orthorhombic In3AsSSe2 in Pmn21, no. 31 by r2SCAN+D3(BJ)-ATM -> computed minimum vertical band gap 0.555 eV
monoclinic Ta7Mo in P2/m, no. 10 by DFT-r2SCAN -> DOS within ~0.4 eV of EF 1.141 states/eV per atom